Simulation summary

PBEsol ΔSCF on r2SCAN geometries gives a germanium atom occupying a zinc lattice site in ZnSe (charge +2, atom: Se with 1 Ge at 2.41 Å and 3 Zn at 2.57 Å, 2.4 Å from the defect) (remark: such values missed their lab check, which had only other elements) a core-level Se 3d binding-energy shift (relative to the perfect crystal) of 1.20 eV.